formula & case & method & remark & +3/+2 transition level above the VBM of bixbyite In$_2$O$_3$ [eV] \\
\hline
near-interfacial C-on-O defect (H added) in Al$_2$O$_3$ (amorphous) on In$_2$O$_3$(001) (bixbyite) & 6.2 Å from interface 1, on the bixbyite In$_2$O$_3$ side & HISS & one site in one model; a metastable level in HSE06; includes a wider rearrangement of the stack; the same calculation in HSE06 missed its lab check & 3.50 \\